Simulation summary

PBE+D3 gives a Cd_{Al} center in cubic aluminium nitride (F-43m) (1 out of 27) a theoretical HOMO-LUMO gap of 0.000 eV. PBEsol predicts that a Cl_{Se} center (site 5 of 5) in Hf2 S3 Se5 Zr2 (P3m1) (x_Cl = 20%) has a theoretical HOMO-LUMO gap of 0.000 eV. PBE predicts that I substituting for Te (next to 1 Bi and 5 Sb) in BiSb3SeTe5 (P1) (1 in 15) has a theoretical HOMO-LUMO gap of 0.000 eV. RPBE predicts that As1 Ga1 In1 P1 (R3m) has a theoretical HOMO-LUMO gap of 0.168 eV. TPSS gives a neutral Sb_{i} center in Cd1 Sb2 Zr1 (P3m1) (36-atom simulation cell) a theoretical HOMO-LUMO gap of 0.000 eV. HSE06 gives a neutral Sn_{Ge} center (site 1 of 7) in Ge7 Sn1 (Pmm2) (32-atom simulation cell) (remark: doubtful: the step to a band edge, which was taken from another method's bands, may not hold here) a theoretical HOMO-LUMO gap of 0.000 eV. LDA predicts that a neutral V_{Pb} center in Pb1 S2 Sn1 (P-1) (32-atom simulation cell) has a theoretical HOMO-LUMO gap of 0.000 eV. PBE+D3(BJ) gives an As_{S} center in molybdenite (molybdenum(IV) sulfide) (P63/mmc) (+1.5% (0001) epitaxial strain, dopant fraction 1/16) a theoretical HOMO-LUMO gap of 0.000 eV. PBE+D3(BJ) gives a neutral V_{C} center (6-fold site) in C3 Ga4 (R-3m) (28-atom simulation cell) a theoretical HOMO-LUMO gap of 0.000 eV. PBEsol gives N substituting for O in a sheet of Tl2O (25% N) (remark: doubtful: the moment doesn't fit the electron count, so bands are partly filled on this k-mesh) a theoretical HOMO-LUMO gap of 0.000 eV. LDA predicts that a neutral V_{N} center (site 1 of 4) in In1 N6 Sc4 Y1 (Cmmm) (24-atom simulation cell) has a theoretical HOMO-LUMO gap of 0.000 eV. PBE+D3 gives Al1 As1 In2 Sb2 (Imm2) (in-plane biaxial strain of -4.5%, (001)-oriented, i.e. {001} in the tetragonal setting) a theoretical HOMO-LUMO gap of 0.000 eV. PBE+U+D3 predicts that a Cu_{Zn} center in Mg2 O3 Zn1 (C2/c) (1 out of 6) has a theoretical HOMO-LUMO gap of 1.589 eV. optB88-vdW gives an As_{Te} center (site 2 of 4) in Cd3 Hg1 Te4 (R3m) (x_As = 6.25%) a theoretical HOMO-LUMO gap of 0.000 eV. PBE gives a neutral V_{Si} center (site 2 of 6) in Ge1 Si1 (P3m1) (48-atom simulation cell) (remark: doubtful: the moment doesn't fit the electron count, so bands are partly filled on this k-mesh) a theoretical HOMO-LUMO gap of 0.000 eV. HSE06 predicts that vanadium incorporated on the Cd sublattice in Cd1 Mg1 Te2 (R3m) (25% V doping, in-plane biaxial strain of +0.75%, (0001) orientation (pseudocubic {111})) has a theoretical HOMO-LUMO gap of 0.000 eV, a total magnetic moment per cell of 3 μB and a largest on-site spin moment of 2.668 μB.